Simulation summary

According to optB88-vdW on rev-vdW-DF2 geometries, an ordered monolayer of the carboxylic acid C9H18O2 (R-COOH → RCOO* + ½ H2, R = octyl) on clean nickel (111) surface (molecules packed at 3.85 per nm², 1 to a cell) (remark: not checked against measurements; uncertain by about 0.2 μB) has a spin moment change Δm_s of the FM slab on coating of 0.1 μB per molecule.